First-principles data

compound	symmetry	case	method	density of states within about 0.4 eV of the Fermi level [states/eV per atom]
Ba2YAg3Bi4	P-4m2	neutral Bi vacancy (site 1 of 3), 30-atom cell	TM	0.445